DFT results

PBEsol on r²SCAN+rVV10 geometries run on slab model of the monoclinic HfO2 (001) surface (P21/c, free-standing, 6 cation layers), (2×1) slab cell, clean, 1 Ta-for-Hf and 1 N-for-O substitutions per 53 Å² surface unit cell, dopants in the subsurface cation layer (second from the surface) (remark: the same calculation in r2SCAN+rVV10 missed its lab check) finished: segregation energy from the film's middle (negative if favorable) = -0.105 eV per Ta